First-principles data

With harmonic transition-state theory on r²SCAN+rVV10//rev-vdW-DF2, we obtain for the reaction CH3CH2OH* → CH3CHOH* + H* on Mo(110) precovered with 5.3 Br per nm² (1.12 nm² cell) (remark: the same calculation in rev-vdW-DF2 missed its lab check on clean surfaces' barriers; the barrier may be too high, as the path starts above the reactants' lowest state; the layer rearranges into a higher form than its reference, and a lower one may exist; any barrier to entering the layer is left out) a log10 of the reactive uptake coefficient at 300 °C, excluding site blocking by the layer of -4.5.
Calculations on the reaction Ru(dmbd)(CO)3* → Ru(dmbd)(CO)2* + CO* on Ru(0001) precovered with 1.3 dmbd per nm² (1.59 nm² cell, dmbd: 2,3-dimethylbutadiene) with harmonic transition-state theory on r²SCAN+rVV10//rev-vdW-DF2 (remark: the same calculation in rev-vdW-DF2 missed its lab check on clean surfaces' barriers; may be too fast, as any rise to the separated fragments isn't counted) yield a log10 of the reactive uptake coefficient at 300 °C, excluding site blocking by the layer of 0.0.
With harmonic transition-state theory on r²SCAN+rVV10//rev-vdW-DF2, we obtain for the reaction Ir(MeCp)(chd)* → Ir(cyclo[CH2CHCHCHCHCH])(MeCp)* + H* on Ir(111) precovered with 1.2 (MeCp) per nm² (1.61 nm² cell, chd: 1,3-cyclohexadiene) (remark: the same calculation in rev-vdW-DF2 missed its lab check on clean surfaces' barriers; any barrier to entering the layer is left out; may be too fast, as any rise to the separated fragments isn't counted) a log10 of the reactive uptake coefficient at 300 °C, excluding site blocking by the layer of 0.0.
Calculations on the reaction Rh(acac)(cod)* → Rh(CH3C(O)CHC(CH2)O)(cod)* + H* on Rh(111) precovered with 10.2 Si per nm² (1.57 nm² cell, acac: acetylacetonate, cod: 1,5-cyclooctadiene) with harmonic transition-state theory on optB88-vdW//rev-vdW-DF2 (remark: the same calculation in rev-vdW-DF2 missed its lab check on clean surfaces' barriers; the barrier may be far too high, as the path may not begin at the reactant's lowest pose; only an estimate, as no saddle converged; may be too fast, as any rise to the separated fragments isn't counted) yield a log10 of the reactive sticking probability at 300 °C of 0.0.